Computed values

Formula; Symmetry; System; Method; Remark; Result
TlGaSeTe; R3m; -; r2SCAN+D3(BJ); -; atomic volume 30.3 Å³/atom
LiZnAuSn; F4̄3m, No. 216; -; LDA; -; heat of formation -0.29 eV/atom
cubic barium metatitanate; -; under biaxial strain of -1.6% in the (001) plane; PET-MAD-S 1.6 (machine-learned potential); -; lowest Γ-point phonon frequency excluding acoustic modes (imaginary reported as negative) -236.3 cm^-1
Sn₂SSe₃; -; freestanding sheet; LDA; doubtful; electron affinity 5.49 eV